When MgMoO4·H2O [P-1] is calculated with DFT-r2SCAN, the electron polaron coupling constant α is 6.36, the valence-band Fröhlich constant is 8.60 and the average ħω_LO is 73 meV.

We ran r2SCAN + SOC on conduction-band electrons in FHfO4V [C2/m] and found that its Seebeck coefficient (1e+18 cm⁻³ doping, 900 K) is -733 μV K⁻¹, its Seebeck coefficient (1e+19 cm⁻³ doping, 900 K) is -535 μV K⁻¹, its Seebeck coefficient (1e+20 cm⁻³ doping, 900 K) is -339 μV K⁻¹ and its Seebeck coefficient (1e+21 cm⁻³ doping, 900 K) is -160 μV K⁻¹.

When AgInSe4Si [I-4] is calculated with r2SCAN+rVV10, the 298 K rms displacement ⟨u_c²⟩^(1/2) of silver atoms is 0.162 Å, the √⟨u_⊥c²⟩ of Ag at 298 K is 0.175 Å, the 298 K rms displacement ⟨u_c²⟩^(1/2) of indium atoms is 0.129 Å, the √⟨u_⊥c²⟩ of In at 298 K is 0.121 Å, the 298 K rms displacement ⟨u_c²⟩^(1/2) of silicon atoms is 0.109 Å and the √⟨u_⊥c²⟩ of Si at 298 K is 0.117 Å.

When SrSm2Al2O7 [I4/mmm] (at 600 K) is calculated with DFT-r2SCAN, the frequency at 50% cumulative lattice thermal conductivity is 96 cm^-1 and the frequency at 90% cumulative lattice thermal conductivity is 500 cm^-1.